lanthanum chromium oxide LaCr₃O₆ (Pnma) | r2SCAN+U | energy of formation -2.73 eV per atom